Computed values

Formula; Case; Functional; Remark; Result
HfO2(-111) (monoclinic, chlorinated, terminal Cl 2.3/nm², bridging Cl 6.9/nm²); aniline adsorbed, 1.31 nm² slab cell, gas phase at 10 Pa; transition-state theory on optB88-vdW//r2SCAN+rVV10; "not checked against measurements; includes the strain of a crowded layer"; log10 θ_mol,eq (fractional, non-reactive) at 250 °C -6.6
amorphous SiO2 with 4.1 OH per nm²; "tetrakis(dimethylamido)molybdenum adsorbed on a full inhibitor layer of bis(dimethylamino)dimethylsilane (bound by SiMe2(NMe2)2 + H* → SiC4H12N* + C2H7N; 2.1 per nm²), 1.45 nm² cell"; HSE06-D3(BJ)//r2SCAN+rVV10; "not checked against measurements; one patch of a glass that a learned potential made; the slab has a lower form"; non-dissociative adsorption energy (negative if bound) -0.67 eV
Ru(0001)-(2×2)-O (0.25 ML, hcp sites); "MoO2Cl2 adsorbed on a full inhibitor layer of butanethiol (bound by BuSH → C4H9S* + ½ H2; 5.7 per nm²), supercell area of 1.76 nm²"; r2SCAN+rVV10; -; "smallest separation between an O atom of the molecule and an H atom of an inhibitor 2.40 Å; vertical distance of the precursor's Mo above the undisturbed layer's highest heavy atom 2.1 Å; net Bader charge of the adsorbed molecule -0.34 e"
TiN (100), bare; "reaction [C5H7O2]* + TiCl4 → Cl* + [C5H7O2]TiCl3* at a full inhibitor layer of acetylacetone (enol) (bound by Hacac → C5H7O2* + ½ H2; 3.4 per nm²), less one molecule per cell,, 1.78 nm² slab cell, gas phase at 10 Pa"; transition-state theory on rev-vdW-DF2//r2SCAN+rVV10; "not checked against measurements; from a constrained structure, not a true saddle; the adsorbed precursor is ionized, so this holds only at about one per cell; the top may be a constrained point on the way into the layer; with estimated vibrations"; lg(k/s⁻¹) for the reaction starting from the adsorbed state, 250 °C 6.1
bare W(110); "Mo(CO)6 adsorbed on a full inhibitor layer of (dimethylamino)dimethyl(octyl)silane (bound by SiMe2(nOct)(NMe2) → SiC11H26N* + CH3*; 1.3 per nm²), 1.48 nm² cell"; transition-state theory on rev-vdW-DF2//r2SCAN+rVV10; "not checked against measurements; it binds more strongly between the inhibitors; with estimated vibrations"; "Arrhenius Ea for molecular desorption at 250 °C 0.45 eV; log10 of the molecular desorption rate constant in s⁻¹ at 150 °C 11.0; log10 of the molecular desorption rate constant in s⁻¹ at 250 °C 12.1; log10 of the molecular desorption rate constant in s⁻¹ at 350 °C 12.8"